First-principles data

gas-phase dissociative electron attachment e⁻ + RuEt → Ru + C2H5⁻ by ωB97M-V//ωB97X-D3(BJ) (remark: not checked against measurements; a species has a lower, rearranged form; an atom's spin-orbit lowering may be too small) => thermochemical onset at 0 K 2.39 eV
the gas-phase dissociative ionization e⁻ + SeO2Br → SeO2 + Br⁺ + 2 e⁻ by PBE0-D3(BJ)//ωB97X-D3(BJ) (remark: not checked against measurements) => thermochemical onset at 0 K 12.20 eV